compound	symmetry	system	method	remark	result
a-InGaZnO (In:Ga:Zn = 2:3:1)	-	O atom (neighbours Ga at 1.83 Å (which has 4 O), Zn at 1.93 Å (5 O), In at 2.09 Å (4 O); 3.13 Å from the defect) at an O vacancy (charge +1; the missing O was bonded to 3 In; nearest metals In at 2.0 Å, In at 2.1 Å, In at 2.5 Å, Zn at 3.4 Å and Ga at 3.5 Å)	LAK on r²SCAN geometries	not checked against measurements; a learned potential made the glass; this form is never the stable one in HSE06	isotropic component of the ¹⁷O hyperfine tensor -40.4 MHz; oxygen-17 principal hyperfine parameter A of smallest magnitude -30.6 MHz; intermediate-magnitude principal component of the oxygen-17 hyperfine interaction -30.7 MHz; ¹⁷O hyperfine principal value (largest in magnitude) -59.8 MHz
a-SiO₂ with an OH site density of 4.1 sites/nm²	-	reaction O-H* + Mo(NtBu)2(NMe2)2 → O-Mo(NtBu)(NHtBu)(NMe2)2* (Mo(NtBu)2(NMe2)2 = bis(tert-butylimido)bis(dimethylamido)molybdenum), A = 1.45 nm², P = 10 Pa	transition-state theory on ωB97M-V//r²SCAN+rVV10	r2SCAN+rVV10 missed its lab check on sticking probabilities; a lower path may exist; one patch of a glass that a learned potential made; the adsorbed and transition states count from slightly different forms of the surface; the reference surface relaxed to a lower form; the slab has a lower form; with estimated vibrations	log10 of the surface reaction rate constant relative to the adsorbed state, k in s⁻¹, T = 250 °C 7.8
aqueous oxidation of the Si-H bond of Si-H on the dimer of a nine-atom cage cut from Si(100) and capped with H (a cluster model of silicon) by HO2⁻	-	with 3 extra water molecules treated explicitly, 1 mol L⁻¹ etchant, oxidation via a multistep mechanism	LC-ωPBE-D3(BJ)/SMD//B3LYP-D4	this method missed its lab check	ΔG‡(25 °C, largest rise from reactants or any earlier minimum) 114.4 kJ/mol; log10 of the reaction rate per bond in 1/s from the Eyring equation at 25 °C with 1 M etchant -7.3
gas-phase dissociative electron attachment e⁻ + SiCl2(NCMe) → SiCl(NCMe)⁻ + Cl	-	NCMe: acetonitrile	CCSD(T)//ωB97X-D3(BJ)	not checked against measurements	thermochemical onset at 0 K 2.55 eV
trigonal Ta₂N	P-3m1	randomly distributed substitutional Si on Ta sites, concentration 18% on the tantalum sublattice, 12.1 per 100 sites overall	DFT-PBEsol	the lattice partly rebuilt itself on relaxing; a cell changed shape, which a film might not allow	typical d_NN(Si–Si) 2.69 Å; typical distance d(Si–N) to the closest N atom 2.10 Å; typical distance d(Si–Ta) to the closest Ta atom 2.59 Å; typical d_NN(N–N) 2.87 Å; typical distance d(N–Ta) to the closest Ta atom 2.12 Å; typical d_NN(Ta–Ta) 2.91 Å
amorphous WSi2	-	melt-quenched, atoms at rest	r²SCAN + Kubo-Greenwood on PBEsol geometries	this method missed its lab check on glasses; the true value may be far higher, owing to localization; such Si-rich glasses come out far too low; not fully relaxed; a learned potential made the glass	residual (temperature-independent) part of the resistivity 315 μΩ·cm
a-InGaZnO (In:Ga:Zn = 5:1:6)	-	In atom (neighbours O at 2.05, 2.05 and 2.13 Å; nearest metal Zn at 3.32 Å; 1.98 Å from the defect) with the most spin in its sphere at an O vacancy (charge +1; the missing O was bonded to 2 In and 2 Zn; nearest metals In at 2.0 Å, Zn at 2.1 Å, In at 2.2 Å, Zn at 2.6 Å and Ga at 3.6 Å)	DFT (r2SCAN)	a learned potential made the glass; this form is never the stable one in HSE06	s contribution to the local spin moment in the PAW sphere 0.128 electrons; p-projected spin density integrated over the atomic PAW sphere 0.108 electrons; net spin of d character in the atom's projector augmented-wave sphere -0.002 electrons
zinc-blende Si₀.₅Ge₀.₅	-	Gaᵢ defect, chemically ordered alloy, most stable configuration on the diffusion path	DFT-PBEsol	not checked against measurements	triply degenerate eigenvalue of the elastic dipole tensor (q = +1, E_F = E_v, > 0 for dilatation of the crystal) 8.9 eV
cleavage of the Si–N bond in the silicon nitride model cluster SiF₃-N(SiH₃)₂ by aqueous HF₂⁻ in the presence of NH₄⁺	-	associative alternative to the most favorable pathway found, 1 M etchant as a preformed complex, 3 added explicit waters	r²SCAN-D4/SMD//B3LYP-D4	this method missed its lab check; rough, as a constrained structure stands in for a saddle; ωB97M-V's Si-N barriers are far below those from measured etch rates	ΔG‡(25 °C, largest rise from reactants or any earlier minimum) 29.5 kJ/mol
aqueous-phase ligand exchange [Ce(C₂O₄)(H₂O)₆]⁺ + C₂O₄²⁻ → [Ce(C₂O₄)₂(H₂O)₄]⁻ + 2 H₂O	-	ligand, in any protonation state: oxalate	PBE0-D3(BJ)/SMD//B3LYP-D4 with no outer waters	the same calculation in ωB97M-V/SMD missed its lab check; the method's mean absolute error on like measurements is 8.8 log units	log10 K_assoc at T = 25 °C 10.1
antipolar orthorhombic (Pbca) ZrO2 with Ge on 6.25% of the cation sites	-	clamped to the polar phase's (001) plane at 0% biaxial strain, in its own lowest orientation, one quasi-random Zr30Ge2O64 cell	r²SCAN+rVV10	-	effective CN of Ge 5.8; mean bond distance of Ge to its bonded neighbours 1.950 Å; effective CN of Zr 6.8; mean bond distance of Zr to its bonded neighbours 2.149 Å; effective CN of O 3.3; mean bond distance of O to its bonded neighbours 2.131 Å
gas-phase ion-pair formation e⁻ + GeCl3(NMe2) → GeCl2(NMe2)⁺ + Cl⁻ + e⁻	-	-	B2GP-PLYP-D3(BJ)//ωB97X-D3(BJ)	not checked against measurements	thermochemical onset at 0 K 7.54 eV